Task: estimate the r²SCAN result for GeSn8C (space group R3m, no. 160).
Answer: formation energy 0.39 eV/atom

Q: What does PET-MAD-S 1.6 (machine-learned potential) give for TaNbC2 (space group P2/m, no. 10) (P2/m ordered phase)?
A: The formation energy is -0.72 eV/atom.

Task: estimate the MACE-MPA-0 (machine-learned potential) result for Ru3Ni2Cu (space group P3m1, no. 156).
Answer: formation energy 0.15 eV/atom

Q: What does PET-OMAD-S (machine-learned potential) give for Y3Rh2Pt (space group P4/mmm)?
A: The formation energy is -0.93 eV/atom.

Q: What does PBEsol give for SrCa3Po4 (space group Pm-3m, no. 221)?
A: The formation energy is -1.39 eV/atom.

Q: What does PBEsol give for Mg2GdNi9 (space group R-3m, no. 166)?
A: The formation energy is -0.27 eV/atom.

Q: What does HSE06 give for tungsten diboride (WB2) (space group R-3m, no. 166) (remark: doubtful: it includes the strain energy of another functional's geometry)?
A: The formation energy is -0.34 eV/atom.

Task: estimate the PBEsol result for MgRh2S4 (space group Fd-3m).
Answer: formation energy -0.78 eV/atom

Q: What does SevenNet-l3i5 (machine-learned potential) give for PdIn6 (space group P4/mmm, no. 123)?
A: The formation energy is -0.17 eV/atom.

Task: estimate the HSE06 result for Sc4Si2N (space group I4/mmm, no. 139) (remark: doubtful: it includes the strain energy of another functional's geometry).
Answer: formation energy -1.11 eV/atom

Task: estimate the MACE-MPA-0 (machine-learned potential) result for Zr6CSb (space group R-3, no. 148).
Answer: formation energy -0.41 eV/atom

Q: What does LDA give for C18H10Cl2O2Se2 (space group P21/c) (remark: doubtful: it includes the strain energy of another functional's geometry)?
A: The formation energy is -0.09 eV/atom.

Q: What does PBEsol give for Rb2InAsBr6 (space group R-3)?
A: The formation energy is -1.17 eV/atom.

Task: estimate the PET-MAD-S 1.6 (machine-learned potential) result for Pd5PbP (space group P4/mmm, no. 123).
Answer: formation energy -0.46 eV/atom

Task: estimate the WC result for NbMoCr2N2 (space group P4mm, no. 99) (remark: doubtful: it includes the strain energy of another functional's geometry).
Answer: formation energy -0.64 eV/atom

Q: What does BEEF-vdW give for MnCuSn (space group Pnma, no. 62) (remark: doubtful: it includes the strain energy of another functional's geometry)?
A: The formation energy is 0.13 eV/atom.

Task: estimate the PET-OMat-S (machine-learned potential) result for Sr2NiPdS4 (space group C2/m).
Answer: formation energy -1.18 eV/atom

Q: What does AM05 give for LiP3O8 (space group C2/m, no. 12) (remark: doubtful: it relaxed to a cell whose proportions differ from the given one's by over 8%)?
A: The formation energy is -2.05 eV/atom.

Task: estimate the PBEsol result for Y3AlTe6 (space group R-3).
Answer: formation energy -1.11 eV/atom

Task: estimate the BEEF-vdW result for FrKNaAuTe2 (space group P3m1).
Answer: formation energy -0.79 eV/atom

Task: estimate the r²SCAN result for CdZn3O4 (space group Cm, no. 8).
Answer: formation energy -1.51 eV/atom

Q: What does PBEsol+SOC give for Al9Ga3N2 (space group P-3m1, no. 164)?
A: The formation energy is -0.08 eV/atom.

Task: estimate the PBEsol result for TlCuCdS2 (space group P2/c, no. 13).
Answer: formation energy -0.34 eV/atom

Q: What does r²SCAN give for MoRh6Ga (space group P4/mmm, no. 123)?
A: The formation energy is -0.33 eV/atom.